{"compound": "tetragonal MgSnP2", "space_group": "I-42d", "system": "temperature: 600, bands: hse06, doping: 21", "method": "Boltzmann transport at a constant relaxation time (r2SCAN's bands fitted to HSE06's, with spin-orbit coupling)", "Seebeck coefficient at 600 K and an electron concentration of 10²¹ cm⁻³ in the constant relaxation time approximation [μV K⁻¹]": -110, "m*_cond (n-type, n = 10²¹ cm⁻³, T = 600 K) [m₀]": 0.51, "complexity factor Nv*K* for n-type doping of 10²¹ carriers/cm³ at 600 K": 7.8, "power factor S²σ at optimal electron doping at 600 K for a relaxation time of 10 fs [μW/(cm K²)]": 66.3, "maximum n-type power factor along the best axis at 600 K (τ = 10 fs) [μW/(cm K²)]": 73.7, "n-type PF_best/PF_worst at 600 K and the optimal doping for the best axis": 1.4}